DFT results

SiGe (space group Ama2), +2% uniaxial strain along [010] | GGA-PBEsol | calculated minimum direct band gap: 0.345 eV
HfVO4 (space group I-4m2, No. 119), ISPIN = 1 | GGA-PBEsol | ΔE with respect to the FM-initialized state: 137.9 meV per V atom